{"compound": "Hf at the Σ7 (321)[-111] symmetric tilt grain boundary in bcc Mo", "system": "one solute atom per 0.93 nm²", "method": "DFT (r2SCAN)", "remark": "this method missed its lab check", "segregation energy at the preferred site with respect to the substitutional position in bulk Mo (negative = exothermic) [eV]": -0.72}